Calculated properties

Formula; Symmetry; System; Functional; Remark; Result
As6OsRu8; R-3, No. 148; -; DFT-HSE06; -; density of states within about 0.4 eV of the Fermi energy 0.435 states/eV per atom
CaNi4O8; R-3m, No. 166; -; DFT-HSE06; -; "density of states within about 0.4 eV of the Fermi energy 0.001 states/eV per atom; maximum spin magnetic moment on a single atom 1.732 μ_B"
IrTa4W3; Pmmm, No. 47; Hf substituting for Ta (next to 8 W), 12.5% Hf-doped; optB88-vdW; -; density of states within about 0.4 eV of the Fermi energy 0.569 states/eV per atom
Ca5Al4; C2/m; Cd substituting for Al (next to 1 Al), 1 in 16; DFT-r2SCAN; -; density of states within about 0.4 eV of the Fermi energy 0.679 states/eV per atom
Fe5Si3; P63/mcm; Ga substituting for Fe (15-fold site), 1 in 20; HSEsol; -; "density of states within about 0.4 eV of the Fermi energy 0.247 states/eV per atom; electron spin polarization in an energy window around EF -26.70 %; maximum spin magnetic moment on a single atom 2.688 μ_B"
AuBe12; I4/mmm, No. 139; -; DFT-r2SCAN; -; density of states within about 0.4 eV of the Fermi energy 0.223 states/eV per atom
Ge3Ni5; P63/mcm, No. 193; neutral Ni-site vacancy (5-fold site), supercell size: 32 atoms; DFT-HSE06; -; density of states within about 0.4 eV of the Fermi energy 0.274 states/eV per atom
ordered Hf0.5Ti4.5Ge3; P312, No. 149; C substituting for Ge, 1 of 12 replaced; DFT-PBEsol; -; density of states within about 0.4 eV of the Fermi energy 0.733 states/eV per atom
B2CoFeLa; I-4m2, No. 119; neutral Fe antisite on the Co site, supercell size: 25 atoms; DFT-HSE06; -; density of states within about 0.4 eV of the Fermi energy 0.367 states/eV per atom
L10 CdPd; -; neutral Cd-site vacancy, supercell size: 32 atoms; TPSS; -; density of states within about 0.4 eV of the Fermi energy 0.267 states/eV per atom
Ca6ClN15Ta6W2; R3m, No. 160; -; optB86b-vdW; -; density of states within about 0.4 eV of the Fermi energy 0.391 states/eV per atom
AsC2SnTa4; P-6m2, No. 187; Zr substituting for Ta (site 1 of 2), 1 of 16 replaced; HSE12s; -; density of states within about 0.4 eV of the Fermi energy 0.339 states/eV per atom
AuPd9Ta2; P4/mmm, No. 123; neutral Au antisite on the Ta site, supercell size: 24 atoms; vdW-DF3-opt1; -; density of states within about 0.4 eV of the Fermi energy 0.658 states/eV per atom
BaRh3B2; P6/mmm; -; DFT-r2SCAN; -; density of states within about 0.4 eV of the Fermi energy 0.286 states/eV per atom
Y2Ir3Ga; P63/mmc; neutral Y vacancy, 36-atom cell; DFT-r2SCAN; -; density of states within about 0.4 eV of the Fermi energy 0.678 states/eV per atom
CrTa3W4; P4/mmm, No. 123; vanadium substituting for W (14-fold site), 1 of 16 replaced; DFT-r2SCAN; -; density of states within about 0.4 eV of the Fermi energy 0.619 states/eV per atom
Al16Rh7Ti6; Fm-3m, No. 225; Co substituting for Rh (site 1 of 2), 1 of 7 replaced; DFT-HSE06; -; density of states within about 0.4 eV of the Fermi energy 0.443 states/eV per atom
CoMo2NiSi2; R3m, No. 160; Zn substituting for Si (4-fold site), 1 of 8 replaced; DFT-r2SCAN; -; density of states within about 0.4 eV of the Fermi energy 1.078 states/eV per atom
C2CrMo3N2; P3m1, No. 156; neutral N antisite on the C site (next to 6 Mo), supercell size: 32 atoms; DFT-r2SCAN; -; density of states within about 0.4 eV of the Fermi energy 0.376 states/eV per atom
Au2InSb; Pm, No. 6; -; DFT-r2SCAN; -; density of states within about 0.4 eV of the Fermi energy 0.383 states/eV per atom
Pt3W; P63/mmc, No. 194; -; r2SCAN+SOC; -; density of states within about 0.4 eV of the Fermi energy 0.590 states/eV per atom
W3Mo5; Pmm2; -; DFT-r2SCAN; -; density of states within about 0.4 eV of the Fermi energy 0.527 states/eV per atom
Cu2Pt3; P-3m1, No. 164; Zn substituting for Cu, 1 of 14 replaced; rMS-RPBEl; -; density of states within about 0.4 eV of the Fermi energy 0.799 states/eV per atom
CaAu2GaAl; P4/nmm; neutral Ga vacancy, 30-atom cell; DFT-PBEsol; -; density of states within about 0.4 eV of the Fermi energy 0.441 states/eV per atom
Bi2PtSr6; P-62m, No. 189; K substituting for Sr (11-fold site), 1 of 18 replaced; vdW-DF2; -; density of states within about 0.4 eV of the Fermi energy 0.586 states/eV per atom
PdTe4; P-1, No. 2; neutral H interstitial, supercell size: 30 atoms; rVV10; -; density of states within about 0.4 eV of the Fermi energy 0.524 states/eV per atom
Pt2NiCuAl6; P3m1; Zn substituting for Al (next to 3 Cu and 3 Pt), 1 in 24; BEEF-vdW; -; density of states within about 0.4 eV of the Fermi energy 0.216 states/eV per atom
Al5Ni2RhRu2; P4mm, No. 99; neutral Ru-site vacancy (14-fold site), supercell size: 40 atoms; r2SCAN-L; -; density of states within about 0.4 eV of the Fermi energy 0.415 states/eV per atom
Al3V2; C2/m, No. 12; -; DFT-PBEsol; -; density of states within about 0.4 eV of the Fermi energy 0.506 states/eV per atom
FeMnSi2; P4/mmm, No. 123; neutral Si antisite on the Fe site, supercell size: 32 atoms; rSCAN; doubtful: a missing or small moment may come from starting with too little spin, or none; density of states within about 0.4 eV of the Fermi energy 0.584 states/eV per atom
Ag16Ca6N; Im-3m, No. 229; -; HSE12s; -; density of states within about 0.4 eV of the Fermi energy 0.328 states/eV per atom
La8Ge5Sb; I-4; neutral La interstitial, 28-atom cell; r2SCAN+SOC; -; density of states within about 0.4 eV of the Fermi energy 0.644 states/eV per atom